First-principles data

The etch step (*Si)GeH(OH)2 + HCl(g) → *SiH + GeHCl(OH)2(g) (HCl breaking the last Ge-Si back bond) on (111) surface of silicon with every outermost atom terminated by a single hydrogen atom (1.15 nm² cell) was studied in HSE06-D3(BJ)//r2SCAN+rVV10 with a ωB97M-V cluster correction (remark: not checked against measurements), where its pre-reaction adsorption energy (negative = favorable) equals -0.32 eV, its reaction energy ΔE<sub>r</sub> (free reactants → free products) equals -0.25 eV, its ΔE (separated reactants → adsorbed products) equals -0.53 eV and its E<sub>des</sub> of the gaseous product equals 0.28 eV.
Within ωB97M-V//r2SCAN+rVV10, the reaction SiMe3(NMe2) → SiMe3* + NMe2* (dissociative adsorption) on clean monoclinic HfO<sub>2</sub>(-111) (1.31 nm² cell) (remark: not checked against measurements) is found to have an adsorption energy prior to reaction, negative for binding of -1.51 eV, a reaction energy relative to the separated reactants of -1.59 eV and an energy of reaction from isolated reactants to product, at the best site identified of -2.10 eV.
Within RPBE//r2SCAN+rVV10, the etch step (*O)2HfF2 + H2O(g) → (*O)HfF2(OH) + *OH (H2O breaking the Hf-O back bond; once the site has reacted with 1 HF; Hf in place of the reacting Si atom; the site also has a dative bond to *OH) on α-cristobalite SiO2(101) with 4.9 single silanols per nm² (1.63 nm² cell) (remark: not checked against measurements) is found to have a pre-reaction adsorption energy (negative = favorable) of -0.44 eV and a reaction energy from separated reactants to product of 0.41 eV.
Within HSE06-D3(BJ)//r2SCAN+rVV10, the reaction GeCl2(g) + Cl* → GeCl3* (insertion in a surface bond) at a surface Ge atom next to Ge on Cl-covered Si(001)-2×1 (2.36 nm² cell) (remark: not checked against measurements) is found to have an adsorption energy prior to reaction, negative for binding of -0.48 eV and a reaction energy relative to the separated reactants of -0.82 eV.
The reaction SiH4(g) → SiH3* + H* (dissociative adsorption) at the two atoms of one dimer (bare Si and bare Si) on adsorbate-free Si(001)-2×1 with one C atom on the nearest crystallographically similar top site not bonded to the site (2.36 nm² cell) was studied in HSE06-D3(BJ)//r2SCAN+rVV10 (remark: not checked against measurements), where its adsorption energy prior to reaction, negative for binding equals -0.46 eV and its reaction energy relative to the separated reactants equals -2.35 eV.
The reaction Sb(CH3)3(g) → Sb(CH3)2* + CH3* (dissociative adsorption) at two bonded surface atoms (bare Ge and bare Ge) on otherwise H-terminated Ge(110) (1.36 nm² cell) was studied in HSE06-D3(BJ)//r2SCAN+rVV10 (remark: not checked against measurements), where its adsorption energy prior to reaction, negative for binding equals -1.44 eV and its reaction energy relative to the separated reactants equals -2.46 eV.
Within HSE06-D3(BJ)//r2SCAN+rVV10 with a CCSD(T) cluster correction, the etch step (*N)2(*NH)SiF + HF(g) → (*N)2SiF2···*NH2 (HF adding across the Si-N back bond (to *NH); biaxially strained by +2%) on β-Si<sub>3</sub>N<sub>4</sub>(0001) (NH<sub>2</sub>: 6.0 nm⁻², NH: 6.0 nm⁻²) (1.56 nm² cell) (remark: not checked against measurements) is found to have a pre-reaction adsorption energy (negative = favorable) of -0.43 eV and a reaction energy from separated reactants to product of 0.28 eV.